r2SCAN-D4//ωB97M-V predicts that the gas-phase reaction WF5 + NH3 → WF4(NH2) + HF (remark: not checked against measurements; the reactants first form a complex; the barrier from the reactants' complex may be much higher) has an apparent enthalpy barrier of the single step at 298 K, relative to infinitely separated reactants of -15.8 kJ/mol. B2GP-PLYP-D3(BJ)//ωB97X-D3(BJ) gives the gas-phase dissociative ionization e⁻ + Ta(NMe2) → Ta⁺ + NMe2 + 2 e⁻ (remark: not checked against measurements; spin-contaminated; an atom's spin-orbit lowering may be too small) a reaction threshold energy from thermochemistry at 0 K of 11.23 eV. r2SCAN+rVV10 gives polar Pca2₁ ZrO2 containing Gd on 6.25% of cation sites together with compensating O-site vacancies on 1.56% of O sites ((111) film at -1% biaxial strain, one quasi-random Zr30Gd2O63 cell, single domain, axis 1 the long one and 3 along the polarization as counted from fluorite) an elastic constant C33 without internal-strain relaxation of 431 GPa. r2SCAN+rVV10 with PBEsol's Born charges and ε∞ gives B1 zinc monoxide a static relative permittivity (at 0 K) of 21.5.